Computed values

Compound  Theory  Remark  Harmonic free energy of adsorption at 10 Pa (200 °C) [eV]  Harmonic free energy of adsorption at 10 Pa (300 °C) [eV]  Harmonic free energy of adsorption at 10 Pa (400 °C) [eV]
CH3OH(ads) on Mo(110)  r²SCAN+rVV10//rev-vdW-DF2  the same calculation in rev-vdW-DF2 missed its lab check on binding energies  0.21  0.44  0.67